Simulation summary

Task: estimate the PET-OMAD-S (machine-learned potential) result for Hf$_{4}$AsPTe$_{4}$ (space group C2/m, No. 12) (remark: doubtful: it includes the strain energy of another functional's geometry).
Answer: mixing energy relative to Hf$_{2}$PTe$_{2}$ and Hf$_{2}$AsTe$_{2}$ in the R$\bar{3}$m structure -0.834 meV per atom